Computed values

- hafnium nitride in #225, Cd in solid solution, rich limits set by the pure elements or spontaneous vacancies, ignoring other compounds: PBEsol on r²SCAN geometries (remark: the same calculation in r2SCAN missed its lab check) equilibrium activation energy Q for diffusion via Hf vacancies in the Hf-rich limit, measured from its lowest-energy site 6.23 eV, Q (V_N mechanism, equilibrium, Hf-rich, from the most stable site) 5.49 eV, Q (V_Hf mechanism, equilibrium, N-rich, from the most stable site) 4.33 eV, equilibrium activation energy Q for diffusion via N vacancies in the N-rich limit, measured from its lowest-energy site 11.18 eV